First-principles data

r2SCAN gives Sm2GeB2O8 (space group Pbcn, orthorhombic) a mean atoms-in-molecules (AIM) basin volume for Sm of 14.9 Å^3, a mean atoms-in-molecules (AIM) basin volume for Ge of 7.6 Å^3, a mean atoms-in-molecules (AIM) basin volume for B of 1.2 Å^3 and a mean atoms-in-molecules (AIM) basin volume for O of 12.8 Å^3. r2SCAN gives Sc4Ru2PdIn (space group R-3m, rhombohedral) a mean atoms-in-molecules (AIM) basin volume for Sc of 10.8 Å^3, a mean atoms-in-molecules (AIM) basin volume for Ru of 26.4 Å^3, a mean atoms-in-molecules (AIM) basin volume for Pd of 23.7 Å^3 and a mean atoms-in-molecules (AIM) basin volume for In of 24.2 Å^3. r2SCAN+rVV10 predicts that Ba3GaS4Cl (space group Pnma, orthorhombic) has a mean atoms-in-molecules (AIM) basin volume for Ba of 26.5 Å^3, a mean atoms-in-molecules (AIM) basin volume for Ga of 11.4 Å^3, a mean atoms-in-molecules (AIM) basin volume for S of 31.1 Å^3 and a mean atoms-in-molecules (AIM) basin volume for Cl of 31.5 Å^3. r2SCAN gives ZrPd4Au3 (space group I4/mmm, tetragonal) a mean atoms-in-molecules (AIM) basin volume for Zr of 12.3 Å^3, a mean atoms-in-molecules (AIM) basin volume for Pd of 16.2 Å^3 and a mean atoms-in-molecules (AIM) basin volume for Au of 18.3 Å^3. r2SCAN gives Ca5Ag2Sn (space group I4/mcm) a mean atoms-in-molecules (AIM) basin volume for Ca of 17.6 Å^3, a mean atoms-in-molecules (AIM) basin volume for Ag of 43.8 Å^3 and a mean atoms-in-molecules (AIM) basin volume for Sn of 65.1 Å^3. r2SCAN predicts that TaNi14Si (space group P4/mmm) has a mean atoms-in-molecules (AIM) basin volume for Ta of 12.0 Å^3, a mean atoms-in-molecules (AIM) basin volume for Ni of 10.8 Å^3 and a mean atoms-in-molecules (AIM) basin volume for Si of 11.2 Å^3. r2SCAN gives Cu4Al (space group P2_13, cubic) a mean atoms-in-molecules (AIM) basin volume for Cu of 13.6 Å^3 and a mean atoms-in-molecules (AIM) basin volume for Al of 6.5 Å^3. r2SCAN+rVV10 gives CdZnTe2 (space group Cm, monoclinic) a mean atoms-in-molecules (AIM) basin volume for Cd of 23.9 Å^3, a mean atoms-in-molecules (AIM) basin volume for Zn of 17.3 Å^3 and a mean atoms-in-molecules (AIM) basin volume for Te of 41.9 Å^3.